Simulation summary

compound & symmetry & functional & magnetic moment per atom [μB per atom] \\
\hline
NiCu & Pm-3m & mTASK & 0.2 \\